First-principles data

ZB InP, Ag_{In}, charge state -2; r2SCAN; separation between the silver atom and each of its 4 nearest phosphorus atoms 2.48 Å; Ag–P stretching force constant for the 4 nearest P neighbors 3.3 eV/Å²